| compound | symmetry | theory | theoretical density [g/cc] | total DOS at the Fermi energy [per eV per atom] |
|---|---|---|---|---|
| Al2 Ba1 Si2 | I4/mmm | PBEsol | 3.86 | 0.23 |